r2SCAN+rVV10 gives monoclinic GaAlTe3 [Cc, monoclinic] a calculated VBM–CBM gap of 0.99 eV.
a photovoltaic cell's simulation (drift-diffusion, with HSE06's gap and AMSET on r2SCAN's bands) gives Ga2GeSe [I-42d] a laser power converter efficiency at a wavelength of 520 nm of 30.5 %, a PV cell fill factor under monochromatic laser light at 520 nm of 82 %, a zero-bias spectral responsivity (SR) at a laser wavelength of 520 nm of 412 mA/W and an open-circuit photovoltage under laser excitation at 520 nm of 0.90 V.
r2SCAN+rVV10 gives tetragonal Cs2K4Co2O5 [P4_2/mnm, tetragonal] a net magnetization of 0.00 μB/atom.
r2SCAN+DMFT at 600 K with a fixed double counting predicts that hexagonal Fe3Zn4 [P6_3/m, hexagonal] has a smaller of the magnetic-ion shares of the valence and conduction band edge states in DMFT, taken as 0 when no gap exists or a wide band sets it of 0.00 % and a site-averaged persistent magnetic moment μ_Fe in DMFT of 1.58 μ_B.
DFT (r2SCAN) gives tetragonal Fe9Ga [P4/mmm, tetragonal] a net magnetization of 2.35 μB/atom.
DFT (r2SCAN) gives Zr2Ti2N3 [R-3m] a net magnetization of 0.00 μB/atom.
DFT (r2SCAN) gives the (10-10) surface of Hf2Ta2Al3 [P6/mmm] a surface energy γ of 2.24 J/m².
DFT (r2SCAN) gives triclinic La3CoCu(1 1 1) [P-1, triclinic] (NM calculation) a surface energy γ of 0.82 J/m².